First-principles data

cubic diamond (carbon), substitutional Cu impurity (Cu_{C}), charge 0, spin 3/2, about Td symmetry, nucleus: Cu with 4 C at 1.79 Å, part of the defect and with the most spin / PBEsol on HSE06 geometries (remark: transition-metal guests' couplings missed their lab check; much of the isotropic part may be the PAW potential's error; the orbital term is left out, and may be large) / isotropic ⁶³Cu hyperfine coupling a: -72.8 MHz